First-principles data

MgPbS2 in C2/m, no. 12; PET-OMAD-S (machine-learned potential); atomic volume 21.6 Å3/atom
NaLi3Te2 in P-4m2; PBEsol; hole effective mass (harmonic mean over directions) 0.528 m₀; Hill shear modulus 14.45 GPa; VRH-averaged elastic modulus E 36.39 GPa; elastic constant C11 46.19 GPa; elastic constant C12 13.32 GPa
WAl3 in Pm-3m, no. 221; r2SCAN; volumetric mass density 7.344 g/cm³; mean nearest-neighbor separation 2.766 Å; unit-cell edge length a 3.912 Å; average W-site bond length (12 nearest neighbors) 2.766 Å
FrLiHgTeSe in C2221, no. 20; DD-r2SCANH; calculated Eg 1.89 eV
MgCdZn2O4 in I-42m; vdW-DF3-opt2; calculated direct band gap 0.812 eV
Ga6P2As3Sb in P-4m2, no. 115, (001)-plane biaxial strain: +3%; r2SCAN; ΔE vs. the undeformed cell 14.96 meV per atom; mean in-plane stress (negative in compression) 3.370 GPa
TiAl3-type TaNi3; BEEF-vdW (remark: without LO-TO splitting); ω_max(Γ) 243 1/cm
AlNbO4 in I-4m2, no. 119; SCAN+rVV10; E_f -3.13 eV atom⁻¹
inverse spinel Cd2SnO4 in Imma, no. 74; HSE06 (remark: doubtful: it includes the strain energy of another functional's geometry); energy relative to the Pbam phase 2.630 meV per atom
RbCu3TeSe in P3m1, no. 156; HSE06; E_f -0.52 eV atom⁻¹
TiCu2Ga in P63/mmc, no. 194; r2SCAN; atomic volume 13.8 Å3/atom
CdS in Pmmn, no. 59; r2SCAN; unit-cell edge length a 4.187 Å; unit-cell parameter b 12.89 Å; unit-cell edge length c 6.161 Å; volumetric mass density 4.329 g/cm³; mean nearest-neighbor separation 2.527 Å; vs expt.: CdS (P63mc): density = 4.82 g/cm³ (300 K)
Au5Li in P4/mmm, no. 123; r2SCAN+rVV10 (remark: doubtful); D(E) averaged from about 0.2 eV below to about 0.2 eV above EF 0.229 states/eV per atom
FePtNi10 in C2/m, no. 12, ε_[010] = -0.8%, uniaxial; HSE06; atomic volume 11.7 Å3/atom
LuGaTe3 in Cmc21, no. 36; r2SCAN+rVV10; atomic volume 32.9 Å3/atom
BaRuCdH6 in Cm; PBEsol+DMFT; largest screened d-shell local moment in the paramagnetic phase 0.000 μB; largest instantaneous d-shell magnetic moment 1.238 μB
TiMoVCrC2 in P4mm; r2SCAN; calculated Eg 0.00 eV
HfTaNbAu in F-43m; PBEsol; electron-phonon resistivity at 300 K 30.1 μΩ·cm
Fr2AsOCl4F in I4mm, no. 107, ε_[001] = -0.8%, uniaxial; PBEsol (remark: doubtful: the cell isn't fully relaxed; without LO-TO splitting); ω_max(Γ) 837 1/cm
RaSrBr4 in R-3m, no. 166, (0001)-plane biaxial strain: +3%; PBEsol (remark: without LO-TO splitting); ω_max(Γ) 127 1/cm
KC4N3 in P-1, no. 2; HSE06+BSE; binding energy E_bind of the lowest momentum-direct exciton 3.212 eV; energy of the lowest optically active exciton 3.846 eV
LiCd2InS4 in I-42m, no. 121; SevenNet-0 (machine-learned potential); bulk modulus B 42 GPa
Hf2ZrTi3Al6 in C2/m, no. 12; rMS-RPBEl; calculated Eg 0.00 eV
KNa2PO3S in Cm, -1.5% biaxial strain in the (001) plane; HSE06; calculated Eg 5.51 eV
Tl2LiAgThO4 in Cm; MACE-MPA-0 (machine-learned potential); Hill shear modulus 8.71 GPa; VRH-averaged elastic modulus E 23.15 GPa; Poisson's ratio (Voigt–Reuss–Hill average) 0.328; longitudinal wave velocity of the polycrystalline aggregate 2.274 km s⁻¹; shear sound speed (polycrystalline) 1.150 km s⁻¹; Debye characteristic temperature from elastic data 135.1 K
TiAg in Pmma, no. 51; LDA+SOC; calculated Eg 0.00 eV
HfTiNbPd in P4mm, no. 99; HSE06 (remark: doubtful: it includes the strain energy of another functional's geometry); E_f -0.35 eV atom⁻¹
CsAu3Se2 in P-3m1, on the lattice of CsAu3Te2; r2SCAN50; calculated Eg 5.86 eV
YAg in Pm-3m; revTPSS; D(E) averaged from about 0.4 eV below to about 0.4 eV above EF 0.848 states/eV per atom
Pb2CdSSe2 in Imm2, no. 44; vdW-DF3-opt2 (remark: doubtful: it includes the strain energy of another functional's geometry); E_f -0.56 eV atom⁻¹
BaSrO4 in Cmmm, no. 65; HSE06; calculated Eg 4.23 eV
CuIn3Sb2Te2 in P-4m2, no. 115, ε_[100] = -3%, uniaxial; PBEsol; atomic volume 31.7 Å3/atom